First-principles data

Li2TeCl6 [P-31m], two-dimensional crystal, 1 layer by HSE06+D3 → ionization energy 7.9 eV
Si7C2Ge5 [C2], gallium dopant on a silicon site (site 2 of 4), 14.3% Ga by MS2 (remark: doubtful: the cell may not be fully relaxed) → theoretical widest gap near the Fermi level 0.587 eV
Cu2HgSiS3Se [Cm] by MS0 → mean electron effective mass 0.16 m_e
LaY2Cu [P4/mmm], (110) facet, 9.9 Å film by PBEsol → work function 3.1 eV